{"formula": "AlGa6Y", "sg": "No. 123", "xc": "HSE06 hybrid DFT", "density of electronic states g(E) within roughly 0.4 eV on either side of the Fermi level [states/eV per atom]": 0.334}
{"formula": "NiAu", "case": "(001) film, about 14 Å thick", "xc": "DFT (PBEsol)", "density of electronic states g(E) within roughly 0.2 eV on either side of the Fermi level [states/eV per atom]": 1.092, "spin polarisation of the electronic states near the Fermi level [%]": -62.00, "maximum local spin moment [μB]": 0.540}
{"formula": "ZnMg6CaO8", "sg": "No. 123", "xc": "r2SCAN meta-GGA", "theoretical maximum bandgap in the neighbourhood of the Fermi energy [eV]": 3.472, "theoretical electronic gap between occupied and empty levels [eV]": 3.472}
{"formula": "AlIn2Sc3N6", "sg": "No. 10", "case": "neutral N-site vacancy (V(N)) (next to 2 In and 4 Sc), 24 atoms per supercell", "xc": "HSE06 hybrid DFT", "theoretical maximum bandgap in the neighbourhood of the Fermi energy [eV]": 0.615, "theoretical electronic gap between occupied and empty levels [eV]": 0.000}
{"formula": "Pd8GaGe2", "sg": "Immm", "case": "Cd substituting for Pd (next to 2 Ga, 2 Ge and 7 Pd), 6.25% Cd", "xc": "r2SCAN meta-GGA", "density of electronic states g(E) within roughly 0.4 eV on either side of the Fermi level [states/eV per atom]": 0.305}
{"formula": "(11-20) ZnSnSbBi surface", "sg": "No. 160", "case": "6.8 Å thick", "xc": "r2SCAN meta-GGA", "density of electronic states g(E) within roughly 0.2 eV on either side of the Fermi level [states/eV per atom]": 0.559}
{"formula": "ordered Li2S0.5Se0.5", "sg": "No. 123", "case": "N dopant on a S site (N(S)), 1 out of 4", "xc": "MS-PBEl", "theoretical maximum bandgap in the neighbourhood of the Fermi energy [eV]": 1.839, "theoretical electronic gap between occupied and empty levels [eV]": 0.819}
{"formula": "HfTi2C", "sg": "Cmmm", "case": "neutral Ti vacancy, 36-atom cell", "xc": "HSE06 hybrid DFT", "density of electronic states g(E) within roughly 0.4 eV on either side of the Fermi level [states/eV per atom]": 0.582}
{"formula": "ordered In0.5Al0.5P0.25As0.75", "sg": "No. 115", "case": "Si dopant on a P site (Si(P)), 1 out of 4", "xc": "HSE06 hybrid DFT", "theoretical maximum bandgap in the neighbourhood of the Fermi energy [eV]": 1.217, "theoretical electronic gap between occupied and empty levels [eV]": 0.000, "maximum local spin moment [μB]": 0.144}
{"formula": "GaS2", "sg": "No. 2", "case": "atomically thin sheet, number of layers: 1", "xc": "HSE06+D3", "theoretical direct gap Eg,dir [eV]": 2.308, "harmonic mean of the directional hole effective masses [m0]": 2.171}
{"formula": "PdLaMg2", "sg": "No. 63", "xc": "PET-MAD-S 1.6 (machine-learned potential)", "formation energy from the elements [eV per atom]": -0.55}
{"formula": "(001) BaTeSe2 surface", "sg": "No. 15", "case": "10.8 Å thick", "xc": "r2SCAN meta-GGA", "γ_surf [J/m^2]": 0.23}
{"formula": "Tl2InTiCl6", "sg": "R-3", "xc": "DFT (PBEsol)", "density of electronic states g(E) within roughly 0.4 eV on either side of the Fermi level [states/eV per atom]": 0.409, "spin polarisation of the electronic states near the Fermi level [%]": 95.83, "maximum local spin moment [μB]": 0.823}
{"formula": "(010) CsCNSe surface", "sg": "No. 62", "case": "6.3 Å thick", "xc": "WC", "electron affinity [eV]": 1.08}
{"formula": "ZnAl3Mn4", "sg": "No. 229", "xc": "RPA@PBEsol", "remark": "doubtful: it includes the strain energy of another functional's geometry", "formation energy from the elements [eV per atom]": -0.15}
{"formula": "CuPdBa2N", "sg": "No. 123", "case": "Cl dopant on a N site (Cl(N)), 1 out of 6", "xc": "SCAN+rVV10", "remark": "doubtful: it includes the strain energy of another functional's geometry", "substitution energy E_sub [eV]": -0.68}
{"formula": "ordered PtSe1.4Te0.6", "sg": "No. 1", "case": "Sb dopant on a Te site (Sb(Te)) (site 3 of 3), 1 out of 6", "xc": "mBEEF", "remark": "doubtful: it includes the strain energy of another functional's geometry", "substitution energy E_sub [eV]": -0.01}
{"formula": "ordered Ge2.5Si4.5C", "sg": "No. 6", "case": "Sn dopant on a Si site (Sn(Si)) (site 4 of 9), 1 out of 18", "xc": "HSE06 hybrid DFT", "theoretical electronic gap between occupied and empty levels [eV]": 0.095}
{"formula": "NiIrSi", "sg": "No. 216", "xc": "PBEsol+DMFT", "maximum dynamically screened moment of a d shell in the paramagnetic state [μB]": 0.059, "largest unscreened (instantaneous) d-shell local moment [μB]": 0.988, "quasiparticle mass renormalization": 1.157}
{"formula": "Sc5Ge3", "sg": "No. 69", "case": "neutral Sc-site vacancy (V(Sc)) (11-fold site), in the germanium-rich limit, using a cell of 32 atoms", "xc": "r2SCAN meta-GGA", "E_f [eV]": 0.79}
{"formula": "Pb2Cd6Se4TeS3", "sg": "Fmm2", "xc": "r2SCAN meta-GGA", "remark": "doubtful: the cell and its end members may not have kept one structure", "excess enthalpy over a mechanical mixture of Pmm2 PbCd3Se2Te2 and Pmm2 PbCd3Se2S2 [meV atom⁻¹]": 2.049}
{"formula": "In9Sc2Ca", "sg": "No. 123", "case": "neutral In-site vacancy (V(In)) (site 2 of 4), 24-atom supercell, elemental reference states", "xc": "DFT (PBEsol)", "remark": "doubtful", "E_f [eV]": 1.00}
{"formula": "(010) ScSbTe surface", "sg": "No. 62", "case": "4.0 Å thick", "xc": "optB88-vdW", "remark": "doubtful: it includes the strain energy of another functional's geometry", "γ_surf [J/m^2]": 0.64}
{"formula": "Ti2NAs", "sg": "R3m", "xc": "r2SCAN meta-GGA", "density of electronic states g(E) within roughly 0.2 eV on either side of the Fermi level [states/eV per atom]": 0.186, "⟨vF⟩ [10⁵ m/s]": 3.886}
{"formula": "Ag4Zn5Al", "sg": "P4/mmm", "xc": "DFT (PBEsol)", "bulk elastic modulus [GPa]": 106}
{"formula": "AlFeCo2", "sg": "No. 225", "case": "Cd dopant on a Co site (Cd(Co)), 1 out of 16", "xc": "DFT (PBEsol)", "density of electronic states g(E) within roughly 0.4 eV on either side of the Fermi level [states/eV per atom]": 0.530, "spin polarisation of the electronic states near the Fermi level [%]": -20.95, "net magnetic moment of the simulation cell (spin only) [μB]": 38.56, "maximum local spin moment [μB]": 2.748}
{"formula": "Al12Ru", "sg": "No. 204", "case": "neutral interstitial C (C(i)), 26 atoms per supercell", "xc": "r2SCAN meta-GGA", "density of electronic states g(E) within roughly 0.4 eV on either side of the Fermi level [states/eV per atom]": 0.301}
{"formula": "Ir6La2SrSi6", "sg": "No. 69", "xc": "PET-OMAD-S (machine-learned potential)", "bulk elastic modulus [GPa]": 143}
{"formula": "(100) Pd2SrSi2 surface", "sg": "No. 139", "case": "8.5 Å thick", "xc": "SevenNet-l3i5 (machine-learned potential)", "γ_surf [J/m^2]": 0.79}
{"formula": "(11-20) CuBaSb surface", "sg": "No. 194", "case": "4.5 Å thick", "xc": "N12", "electron affinity [eV]": 2.10}
{"formula": "Sn2Ta", "sg": "No. 140", "case": "neutral Ta antisite on the Sn site (Ta(Sn)), 24 atoms per supercell", "xc": "r2SCAN+rVV10", "density of electronic states g(E) within roughly 0.4 eV on either side of the Fermi level [states/eV per atom]": 0.455}
{"formula": "Ti4AlC2S", "sg": "P-6m2", "xc": "DFT (PBEsol)", "remark": "without LO-TO splitting", "top zone-centre optical mode [cm^-1]": 648}